Calculated properties

Within DFT-r2SCAN, Be4SiP4 [P63mc] is found to have a shear modulus of 68 GPa and a Young's modulus of 159 GPa. Within r2SCAN+rVV10, Bi2SbSe5 [P2/c] is found to have a volume of 29 Å³/atom. Within r2SCAN+rVV10, MnSc2HfSe6 [Fdd2] is found to have a volume of 24 Å³/atom. MoN4 [P312] was studied in DFT-r2SCAN (remark: the magnetic order is undecided), where its magnetic moment equals 0.2 μB/atom. Ba2GaO3 [P21/c] was studied in DFT-r2SCAN, where its formation energy equals -2.5 eV/atom. The (101) face of MnCr2VTe6 [I41/amd] was studied in DFT-r2SCAN, where its surface energy equals 0.4 J/m2. Within RPBE, BaMg2P2 [I4/mmm] (compare: structure) is found to have a band gap in RPBE of 0.85 eV. LiMn3O4 [Cmmm] was studied in r2SCAN+U, where its formation energy equals -2.0 eV/atom. Within DFT-r2SCAN, Ni3Pt [P63/mmc] is found to have a theoretical band gap of 0.0 eV. Within the learned potential PET-MAD, at its own relaxed structure and not DFT's, Sr2SiS4 [P21/m] is found to have a volume in a learned potential, at its own relaxed structure of 24.55 Å³ per atom, a formation energy in a learned potential, at its own relaxed structures of -1.824 eV per atom and an energy above rivals in a learned potential, at its own relaxed structures of -55 meV per atom. Within DFT-r2SCAN, Ti7CrAl4N4 [P63mc] is found to have a shear modulus of 130 GPa and a Young's modulus of 308 GPa. The (10-10) face of Fe4Ru3Pd [P-6m2] was studied in DFT-r2SCAN, where its surface energy equals 2.1 J/m2. Within DFT-r2SCAN, the (10-12) face of MnGe [P63/mmc] is found to have a surface energy of 1.3 J/m2. Fe6GaGe [P4/mmm] was studied in DFT-r2SCAN, where its magnetic moment equals 1.9 μB/atom. MgZnScAlS5 [P21/m] was studied in DFT-HSE06, where its theoretical least direct gap equals 2.56 eV. Cr2Mn3 [I4/mmm] (double counting: fixed, bands: r2scan, kelvin: 600) was studied in r2SCAN+DMFT at 600 K with a fixed double counting, paramagnetic, where its paramagnet's gap by DMFT equals 0.0 eV, its paramagnet's largest lasting local moment along one axis by DMFT equals 1.21 μB and its largest instantaneous local moment along one axis by DMFT equals 2.36 μB.